Computed values

Crystal  Symmetry  Method  Result
C13H19BO3  P-1, No. 2  r²SCAN+rVV10 shifted to the HSE06 gap  long-wavelength limit of the optical refractive index n∞ 1.68; high-frequency relative permittivity 2.81; index of refraction n for 589 nm light 1.71; long-wavelength birefringence 0.225; 589 nm birefringence 0.254; Abbe coefficient 30
WLi6N4  P42/nmc, No. 137  r²SCAN shifted to the HSE06 gap  long-wavelength limit of the optical refractive index n∞ 2.19; high-frequency relative permittivity 4.78; index of refraction n for 589 nm light 2.26; long-wavelength birefringence 0.137; 589 nm birefringence 0.154; Abbe coefficient 22
GdY3(PO4)4  Cm  r²SCAN shifted to the HSE06 gap  long-wavelength limit of the optical refractive index n∞ 1.68; high-frequency relative permittivity 2.82; index of refraction n for 589 nm light 1.69; long-wavelength birefringence 0.071; 589 nm birefringence 0.073; Abbe coefficient 92
InTl2RbCl6  R-3, No. 148  r²SCAN+rVV10 shifted to the HSE06 gap  long-wavelength limit of the optical refractive index n∞ 1.82; high-frequency relative permittivity 3.31; index of refraction n for 589 nm light 1.86; long-wavelength birefringence 0.004; 589 nm birefringence 0.004; Abbe coefficient 29
Ba2P2Se6  P21/c  r²SCAN+rVV10 shifted to the HSE06 gap  long-wavelength limit of the optical refractive index n∞ 2.43; high-frequency relative permittivity 5.91; index of refraction n for 589 nm light 2.58; long-wavelength birefringence 0.132; 589 nm birefringence 0.150; Abbe coefficient 12
Al7BN8  Cm, No. 8  r²SCAN shifted to the HSE06 gap  long-wavelength limit of the optical refractive index n∞ 2.02; high-frequency relative permittivity 4.10; index of refraction n for 589 nm light 2.06; long-wavelength birefringence 0.029; 589 nm birefringence 0.032; Abbe coefficient 44
Rb4Ce3PuSe8  R-3m  r²SCAN+rVV10 shifted to the HSE06 gap  long-wavelength limit of the optical refractive index n∞ 2.09; high-frequency relative permittivity 4.37; index of refraction n for 589 nm light 2.17; long-wavelength birefringence 0.123; 589 nm birefringence 0.159; direct absorption edge (α = 1 μm⁻¹) 2.48 eV
TaAcS4  I41/amd, No. 141  r²SCAN+rVV10 shifted to the HSE06 gap  long-wavelength limit of the optical refractive index n∞ 2.34; high-frequency relative permittivity 5.49; index of refraction n for 589 nm light 2.50; long-wavelength birefringence 0.161; 589 nm birefringence 0.193; direct absorption edge (α = 1 μm⁻¹) 3.14 eV
KRb3Br4  Cmmm, No. 65  r²SCAN+rVV10 shifted to the HSE06 gap  long-wavelength limit of the optical refractive index n∞ 1.60; high-frequency relative permittivity 2.57; index of refraction n for 589 nm light 1.63; long-wavelength birefringence 0.000; 589 nm birefringence 0.000; Abbe coefficient 39
AlInCs2Se4  C2, No. 5  r²SCAN+rVV10 shifted to the HSE06 gap  long-wavelength limit of the optical refractive index n∞ 2.08; high-frequency relative permittivity 4.34; index of refraction n for 589 nm light 2.18; long-wavelength birefringence 0.116; 589 nm birefringence 0.130; Abbe coefficient 16
VNa4O4  P-1, No. 2  r²SCAN+U shifted to the HSE06 gap  long-wavelength limit of the optical refractive index n∞ 1.71; high-frequency relative permittivity 2.91; index of refraction n for 589 nm light 1.76; long-wavelength birefringence 0.033; 589 nm birefringence 0.036; direct absorption edge (α = 1 μm⁻¹) 2.43 eV
RbFrSO4  P3m1, No. 156  r²SCAN shifted to the HSE06 gap  long-wavelength limit of the optical refractive index n∞ 1.59; high-frequency relative permittivity 2.52; index of refraction n for 589 nm light 1.60; long-wavelength birefringence 0.004; 589 nm birefringence 0.004; Abbe coefficient 75
Ba3U2O19As4  C2/c, No. 15  r²SCAN shifted to the HSE06 gap  long-wavelength limit of the optical refractive index n∞ 1.78; high-frequency relative permittivity 3.17; index of refraction n for 589 nm light 1.81; long-wavelength birefringence 0.080; 589 nm birefringence 0.077; Abbe coefficient 42
CrK3Rb3Br8  C2/m, No. 12  r²SCAN+U+rVV10 shifted to the HSE06 gap  long-wavelength limit of the optical refractive index n∞ 1.59; high-frequency relative permittivity 2.52; index of refraction n for 589 nm light 1.61; long-wavelength birefringence 0.021; 589 nm birefringence 0.023; Abbe coefficient 39
Y2Se3  Fddd  r²SCAN+rVV10 shifted to the HSE06 gap  long-wavelength limit of the optical refractive index n∞ 2.52; high-frequency relative permittivity 6.34; index of refraction n for 589 nm light 2.75; long-wavelength birefringence 0.010; 589 nm birefringence 0.007; direct absorption edge (α = 1 μm⁻¹) 2.82 eV
Pb2ScInBr8  P2/m  r²SCAN+rVV10 shifted to the HSE06 gap  long-wavelength limit of the optical refractive index n∞ 2.16; high-frequency relative permittivity 4.69; index of refraction n for 589 nm light 2.33; long-wavelength birefringence 0.104; 589 nm birefringence 0.208; direct absorption edge (α = 1 μm⁻¹) 2.49 eV
CdRa2PoO6  Fm-3m, No. 225  r²SCAN shifted to the HSE06 gap + SOC  long-wavelength limit of the optical refractive index n∞ 2.31; high-frequency relative permittivity 5.35; index of refraction n for 589 nm light 2.26; direct absorption edge (α = 1 μm⁻¹) 1.12 eV; calculated onset energy in excess of the band gap Eg 0.33 eV; direct absorption edge (α = 10 μm⁻¹) 2.85 eV
TiGa2O5  C2/c, No. 15  r²SCAN shifted to the HSE06 gap  long-wavelength limit of the optical refractive index n∞ 2.11; high-frequency relative permittivity 4.46; index of refraction n for 589 nm light 2.17; long-wavelength birefringence 0.118; 589 nm birefringence 0.131; Abbe coefficient 25
Ca2BiCrO6  P21/m  r²SCAN+U shifted to the HSE06 gap  long-wavelength limit of the optical refractive index n∞ 2.23; high-frequency relative permittivity 4.95; index of refraction n for 589 nm light 2.48; long-wavelength birefringence 0.094; 589 nm birefringence 0.197; direct absorption edge (α = 1 μm⁻¹) 2.14 eV
Rb3BaBiP4O14  P21, No. 4  r²SCAN shifted to the HSE06 gap  long-wavelength limit of the optical refractive index n∞ 1.64; high-frequency relative permittivity 2.68; index of refraction n for 589 nm light 1.65; long-wavelength birefringence 0.020; 589 nm birefringence 0.022; Abbe coefficient 53
Rb3TlO3  C2/m  r²SCAN shifted to the HSE06 gap  long-wavelength limit of the optical refractive index n∞ 1.84; high-frequency relative permittivity 3.39; index of refraction n for 589 nm light 1.94; long-wavelength birefringence 0.125; 589 nm birefringence 0.165; Abbe coefficient 8.2
Al7Se10  R32, No. 155  r²SCAN+rVV10 shifted to the HSE06 gap  long-wavelength limit of the optical refractive index n∞ 2.35; high-frequency relative permittivity 5.51; index of refraction n for 589 nm light 2.46; long-wavelength birefringence 0.007; 589 nm birefringence 0.013; Abbe coefficient 16
BaAg2SiO4  I222  r²SCAN shifted to the HSE06 gap  long-wavelength limit of the optical refractive index n∞ 1.95; high-frequency relative permittivity 3.81; index of refraction n for 589 nm light 2.00; long-wavelength birefringence 0.022; 589 nm birefringence 0.024; direct absorption edge (α = 1 μm⁻¹) 3.53 eV
KGdP4O12  P21  r²SCAN shifted to the HSE06 gap  long-wavelength limit of the optical refractive index n∞ 1.57; high-frequency relative permittivity 2.47; index of refraction n for 589 nm light 1.58; long-wavelength birefringence 0.007; 589 nm birefringence 0.008; Abbe coefficient 94
Co3OF5  P-1, No. 2  r²SCAN+U shifted to the HSE06 gap  long-wavelength limit of the optical refractive index n∞ 1.83; high-frequency relative permittivity 3.33; index of refraction n for 589 nm light 1.97; long-wavelength birefringence 0.485; 589 nm birefringence 0.745; direct absorption edge (α = 1 μm⁻¹) 2.71 eV
NbTaO5  Cc, No. 9  r²SCAN shifted to the HSE06 gap  long-wavelength limit of the optical refractive index n∞ 2.18; high-frequency relative permittivity 4.74; index of refraction n for 589 nm light 2.24; long-wavelength birefringence 0.184; 589 nm birefringence 0.209; Abbe coefficient 25
ZnRb2SeS  P21/m, No. 11  r²SCAN+rVV10 shifted to the HSE06 gap  long-wavelength limit of the optical refractive index n∞ 1.97; high-frequency relative permittivity 3.90; index of refraction n for 589 nm light 2.09; long-wavelength birefringence 0.225; 589 nm birefringence 0.352; direct absorption edge (α = 1 μm⁻¹) 2.32 eV
BaGeSe3  C2/m  r²SCAN+rVV10 shifted to the HSE06 gap  long-wavelength limit of the optical refractive index n∞ 2.51; high-frequency relative permittivity 6.29; index of refraction n for 589 nm light 2.75; long-wavelength birefringence 0.192; 589 nm birefringence 0.263; direct absorption edge (α = 1 μm⁻¹) 2.47 eV
NH4CoPO4·H2O  Pmn21, No. 31  r²SCAN+U+rVV10 shifted to the HSE06 gap  long-wavelength limit of the optical refractive index n∞ 1.62; high-frequency relative permittivity 2.64; index of refraction n for 589 nm light 1.64; long-wavelength birefringence 0.031; 589 nm birefringence 0.032; Abbe coefficient 65
PaCr2BeO6  P1, No. 1  r²SCAN+U shifted to the HSE06 gap  long-wavelength limit of the optical refractive index n∞ 2.19; high-frequency relative permittivity 4.80; index of refraction n for 589 nm light 2.28; long-wavelength birefringence 0.083; 589 nm birefringence 0.136; Abbe coefficient 13
ReK2OBr5  I4mm, No. 107  r²SCAN+rVV10 shifted to the HSE06 gap  long-wavelength limit of the optical refractive index n∞ 1.95; high-frequency relative permittivity 3.80; index of refraction n for 589 nm light 2.05; long-wavelength birefringence 0.042; 589 nm birefringence 0.079; direct absorption edge (α = 1 μm⁻¹) 2.61 eV
IrLiK2H6  P-3m1, No. 164  r²SCAN shifted to the HSE06 gap  long-wavelength limit of the optical refractive index n∞ 1.74; high-frequency relative permittivity 3.04; index of refraction n for 589 nm light 1.78; long-wavelength birefringence 0.047; 589 nm birefringence 0.054; Abbe coefficient 29